DFT results

Compound; Symmetry; Method; Remark; Energy of mixing from SnSe2 and VSe2 in the P-3m1 structure [meV/atom]
VSn3Se8 (vanadium tin selenide); P-3m1, #164; BEEF-vdW; doubtful: the cell and its end members may not have kept one structure; 58.89